Simulation summary

Calculations on H_i in the interface region of HfO2 on In-terminated InP(001) (0.5 Å into the amorphous HfO2 from interface 2, the lower cation-terminated (001) face of InP against HfO2, bonded to 1 H at charge +1, bonded to 1 Hf + 1 In at charge -1) with HISS (remark: one site in one model; shallow levels aren't counted; the defect moves or rebonds away from this site) yield a stable charge state for EF from EV to EC in InP of 1 e.